Computed values

When Si3GeC2 (C2) is calculated with GFN1-xTB (tight binding) (remark: doubtful: it relaxed to a cell whose proportions differ from the given one's by over 8%), the mean atomic volume is 15 Å^3/atom.